Computed values

With r2SCAN, we obtain for AlPd4Sc3 in No. 139 a first-neighbor distance r(Pd–Al) of 2.77 Å and a first-neighbor distance r(Sc–Pd) of 2.77 Å. Calculations on C13H13AgN4O3S in No. 2 with r2SCAN+rVV10 yield an effective hole mass 13° away from the [10−1] direction of 10 m₀ and a hole eff. mass (25° from a) of 42 m₀. Calculations on La5Ge2P2 in No. 64 with r2SCAN+rVV10 yield a position of the reflectivity dip of 570 nm and a reflectivity at the bottom of the spectral dip of 38 %. With r2SCAN+U, we obtain for Ta2FeZn2O8 in No. 15 a mean atoms-in-molecules (AIM) charge on Zn of 1.37 e, a mean atoms-in-molecules (AIM) charge on Fe of 1.55 e, a mean atoms-in-molecules (AIM) charge on Ta of 2.99 e and a mean atoms-in-molecules (AIM) charge on O of -1.28 e.